Simulation summary

an O vacancy with added H near the interface of amorphous Al2O3 on amorphous InGaZnO4, 0.4 Å into the amorphous Al2O3 from interface 2 / r2SCAN meta-GGA (remark: one site in one model; the passivant doesn't stay bonded at the defect; this method missed its lab check) / r(O-H) at charge +3: 0.970 angstrom / ωe of the O-H stretch, charge state +3: 3667 cm⁻¹ / O-H stretch wavenumber with anharmonic correction, charge +3: 3487 cm⁻¹ / harmonic O–D stretching frequency, charge state +3: 2670 cm⁻¹ / O-D local vibrational mode (LVM) frequency with anharmonic correction, charge state +3: 2573 cm⁻¹